formula & space group & system & functional & result \\
\hline
rhombohedral ordered Hg$_{0.5}$Cd$_{0.5}$Te & R3m, rhombohedral & temperature: 300, doping: 20 & DFT-r2SCAN & complexity factor (p-type, 10²⁰ carriers/cm³, 300 K) 1.4; p-type PF_best/PF_worst at 300 K and the optimal doping for the best axis 1.1; two-signed thermoelectric power at T = 300 K -36 uV/K \\
trigonal Al$_{2}$Si$_{5}$As$_{2}$ & P3m1, trigonal & - & Boltzmann transport at a constant relaxation time (r2SCAN's bands fitted to HSE06's, with spin-orbit coupling) & complexity factor (p-type, 10²⁰ carriers/cm³, 300 K) 0.7 \\
AuAt & F-43m & - & Boltzmann transport at a constant relaxation time (r2SCAN's bands fitted to HSE06's, with spin-orbit coupling) & complexity factor (p-type, 10²⁰ carriers/cm³, 300 K) 1.3 \\
orthorhombic Hf$_{3}$S$_{4}$ & Pnnm, orthorhombic & - & Boltzmann transport at a constant relaxation time (r2SCAN's bands fitted to HSE06's, with spin-orbit coupling) & complexity factor (p-type, 10²⁰ carriers/cm³, 300 K) 2.4 \\